Hf$_{3}$SiO$_{8}$ in No. 5 | DFT-r2SCAN | mass per unit volume 9.05 g/cm3 | E$_{coh}$ 7.44 eV/atom
CoGa$_{2}$ in No. 140 | r²SCAN+rVV10 (remark: the magnetic order is undecided) | site magnetic moment (max.) 1.24 μ_B | magnetization 0.30 T | absolute spin polarisation at the Fermi level 1 % | energy of the lowest non-ferromagnetic order relative to the ferromagnetic state 5 meV per magnetic atom